DFT results

Task: estimate the DFT-r2SCAN result for AlScTe3 (No. 36).
Answer: bulk elastic modulus 20 GPa

Task: estimate the DFT-PBEsol result for Ni4ThNd (No. 191).
Answer: bulk elastic modulus 114 GPa

Task: estimate the r²SCAN+rVV10 result for In2PdO4 (No. 14).
Answer: bulk elastic modulus 165 GPa

Experimentally, Ni2Si (Pbnm, Pnma) has a bulk modulus of 147 GPa (third-order Birch-Murnaghan fit to 75 GPa, X-ray diffraction).
Q: What does DFT-r2SCAN give for Ni2Si (P-3m1)?
A: The bulk elastic modulus is 206 GPa.